DFT results

We ran r²SCAN on monoclinic CdAl₄As₂P₂S in #6 and found that its volume is 22 Å³/atom.

When rhombohedral SnTe₂ in #166 is calculated with rev-vdW-DF2, the volume is 31 Å³/atom.

When monoclinic Na₄GaI₅ in #12 is calculated with r²SCAN, the volume is 34 Å³/atom.

We ran r2SCAN+rVV10 on orthorhombic BaNb₆O₁₆ in #38 and found that its volume is 13 Å³/atom.